{"formula": "amorphous Al₂O₃ surface with an OH density of 7.2 nm⁻²", "case": "reaction O-H* + SiMe2(nBu)(NMe2) → O-SiMe2(nBu)* + HNMe2 (SiMe2(nBu)(NMe2) = butyl(dimethylamino)dimethylsilane), 2.22 nm² cell, gas at 10 Pa", "xc": "transition-state theory on optB88-vdW//r²SCAN+rVV10", "remark": "not checked against measurements; one patch of a glass that a learned potential made; the slab has a lower form", "Arrhenius activation energy for desorption of the gaseous product at 250 °C [eV]": 0.38, "log10 k_des (k_des in s⁻¹) for the gaseous product at 250 °C": 11.8}
{"formula": "(0001) surface of β-Si₃N₄ with 6.0 OH and 6.0 NH groups per square nanometre", "case": "reaction O-H* + HfCp2Cl2 → O-Hf(C5H5)2Cl* + HCl (HfCp2Cl2 = dichlorobis(cyclopentadienyl)hafnium), 1.50 nm² cell, gas at 10 Pa", "xc": "transition-state theory on optB88-vdW//r²SCAN+rVV10", "remark": "not checked against measurements; the slab has a lower form", "Arrhenius activation energy for desorption of the gaseous product at 250 °C [eV]": 0.31, "log10 k_des (k_des in s⁻¹) for the gaseous product at 250 °C": 12.1}
{"formula": "methylated amorphous SiO₂ with 2.8 × 10¹⁴ Si-CH₃/cm² and 1.4 × 10¹⁴ OH/cm² (SiOCH model)", "case": "reaction [C4H12NSi]* + Ru(tmm)(CO)3 → [C4H12NSi]Ru(tmm)(CO)2* + CO (Ru(tmm)(CO)3 = tricarbonyl(trimethylenemethane)ruthenium) at a full inhibitor layer of bis(dimethylamino)dimethylsilane (bound by SiMe2(NMe2)2 + H* → SiC4H12N* + C2H7N; 0.7 per nm²), 1.45 nm² cell, gas at 10 Pa", "xc": "transition-state theory on HSE06-D3(BJ)//r²SCAN+rVV10", "remark": "not checked against measurements; one patch of a glass that a learned potential made; the slab may have a lower form; with estimated vibrations", "Arrhenius activation energy for desorption of the gaseous product at 250 °C [eV]": 0.18, "log10 k_des (k_des in s⁻¹) for the gaseous product at 250 °C": 12.3}
{"formula": "a-Si₂N₂O with NH₂, OH and NH surface densities of 1.7, 3.4 and 3.4 nm⁻²", "case": "reaction O-H* + HfCl4 → O-HfCl3* + HCl, 1.18 nm² cell, gas at 10 Pa", "xc": "transition-state theory on ωB97M-V//r²SCAN+rVV10", "remark": "not checked against measurements; its edge-sharing tetrahedra may be unusually reactive; one patch of a glass that a learned potential made; the adsorbed by-product has given its proton to another atom; the slab has a lower form", "Arrhenius activation energy for desorption of the gaseous product at 250 °C [eV]": 0.50, "log10 k_des (k_des in s⁻¹) for the gaseous product at 250 °C": 11.3}
{"formula": "Cu(100), with half a layer of Cl in fourfold hollows (c(2×2))", "case": "reaction Cl* + BuSH → SBu* + HCl (BuSH = butanethiol), 1.01 nm² cell, gas at 10 Pa", "xc": "transition-state theory on rev-vdW-DF2//r²SCAN+rVV10", "remark": "not checked against measurements", "Arrhenius activation energy for desorption of the gaseous product at 250 °C [eV]": 0.19, "log10 k_des (k_des in s⁻¹) for the gaseous product at 250 °C": 12.4}
{"formula": "amorphous Ta₂O₅ surface with an OH density of 4.7 nm⁻²", "case": "reaction O-H* + HfI4 → O-HfI3* + HI, 1.27 nm² cell, gas at 10 Pa", "xc": "transition-state theory on rev-vdW-DF2//r²SCAN+rVV10", "remark": "not checked against measurements; one patch of a glass that a learned potential made; the slab has a lower form", "Arrhenius activation energy for desorption of the gaseous product at 250 °C [eV]": 0.45, "log10 k_des (k_des in s⁻¹) for the gaseous product at 250 °C": 10.8}
{"formula": "amorphous HfO2 with 6.7 OH per nm²", "case": "reaction O-H* + Ru(EtCp)2 → O-Ru(EtCp)* + EtCpH (Ru(EtCp)2 = bis(ethylcyclopentadienyl)ruthenium), 1.19 nm² cell, gas at 10 Pa", "xc": "transition-state theory on HSE06-D3(BJ)//r²SCAN+rVV10", "remark": "not checked against measurements; one patch of a glass that a learned potential made", "Arrhenius activation energy for desorption of the gaseous product at 250 °C [eV]": 1.11, "log10 k_des (k_des in s⁻¹) for the gaseous product at 250 °C": 8.1}
{"formula": "Cu₂O(100) with 5.6×10¹⁴ cm⁻² bridging OH (copper native oxide model)", "case": "reaction O-H* + MoF6 → O-MoF5* + HF, 1.43 nm² cell, gas at 10 Pa", "xc": "transition-state theory on optB88-vdW//r²SCAN+rVV10", "remark": "not checked against measurements; a structure isn't fully relaxed", "Arrhenius activation energy for desorption of the gaseous product at 250 °C [eV]": 0.50, "log10 k_des (k_des in s⁻¹) for the gaseous product at 250 °C": 10.1}
{"formula": "amorphous MoO₃ with 4.1 × 10¹⁴ OH/cm² (model of Mo native oxide)", "case": "reaction O-H* + HfCp(NMe2)3 → O-Hf(C5H5)(NMe2)2* + HNMe2 (HfCp(NMe2)3 = (cyclopentadienyl)tris(dimethylamido)hafnium), 1.46 nm² cell, gas at 10 Pa", "xc": "transition-state theory on HSE06-D3(BJ)//r²SCAN+rVV10", "remark": "not checked against measurements; an upper limit; one patch of a glass that a learned potential made", "Arrhenius activation energy for desorption of the gaseous product at 250 °C [eV]": 0.56, "log10 k_des (k_des in s⁻¹) for the gaseous product at 250 °C": 12.7}
{"formula": "bare (110) face of molybdenum", "case": "reaction C4H10N* → C4H9N + H* at a full inhibitor layer of butylamine (bound by BuNH2 → C4H10N* + ½ H2; 5.9 per nm²), 1.54 nm² cell", "xc": "transition-state theory on rev-vdW-DF2//r²SCAN+rVV10", "remark": "r2SCAN+rVV10 missed its lab check on layers' densities and losses", "Arrhenius activation energy for desorption of the gaseous product at 250 °C [eV]": 1.91, "log10 k_des (k_des in s⁻¹) for the gaseous product at 250 °C": 1.0}
{"formula": "amorphous InGaZnO₄ surface with an OH density of 6.9 nm⁻²", "case": "reaction Ru(tmm)(CO)3 → Ru(tmm)(CO)2* + CO (Ru(tmm)(CO)3 = tricarbonyl(trimethylenemethane)ruthenium), 1.16 nm² cell, gas at 10 Pa", "xc": "transition-state theory on ωB97M-V//r²SCAN+rVV10", "remark": "not checked against measurements; one patch of a glass that a learned potential made; the slab has a lower form; with estimated vibrations", "Arrhenius activation energy for desorption of the gaseous product at 250 °C [eV]": 0.12, "log10 k_des (k_des in s⁻¹) for the gaseous product at 250 °C": 12.9}
{"formula": "amorphous TiO₂ surface with an OH density of 4.1 nm⁻²", "case": "reaction [C4H9S]* + MoO2Cl2 → Cl* + [C4H9S]MoO2Cl at a full inhibitor layer of butanethiol (bound by BuSH + OH* → C4H9S* + H2O; 2.7 per nm²), 1.46 nm² cell, gas at 10 Pa", "xc": "transition-state theory on rev-vdW-DF2//r²SCAN+rVV10", "remark": "not checked against measurements; in the adsorbed product the ligand only bridges to the surface; one patch of a glass that a learned potential made; with estimated vibrations", "Arrhenius activation energy for desorption of the gaseous product at 400 °C [eV]": 1.21, "log10 k_des (k_des in s⁻¹) for the gaseous product at 400 °C": 10.5}
{"formula": "wurtzite-type CoO(0001) surface with a bridging OH coverage of 5.7 nm⁻² (model of the native oxide of Co)", "case": "reaction O-H* + HfCl4 → O-HfCl3* + HCl, 1.40 nm² cell, gas at 10 Pa", "xc": "transition-state theory on HSE06-D3(BJ)//r²SCAN+rVV10", "remark": "not checked against measurements; other bonds change too; with estimated vibrations", "Arrhenius activation energy for desorption of the gaseous product at 250 °C [eV]": 0.33, "log10 k_des (k_des in s⁻¹) for the gaseous product at 250 °C": 12.7}
{"formula": "H/O/TiN(111) with a full O layer on the next-layer N sites and an H:O ratio of 1:3, H sitting on O", "case": "reaction O-H* + HfI4 → O-HfI3* + HI, 0.93 nm² cell, gas at 10 Pa", "xc": "transition-state theory on optB88-vdW//r²SCAN+rVV10", "remark": "not checked against measurements", "Arrhenius activation energy for desorption of the gaseous product at 250 °C [eV]": 0.35, "log10 k_des (k_des in s⁻¹) for the gaseous product at 250 °C": 11.3}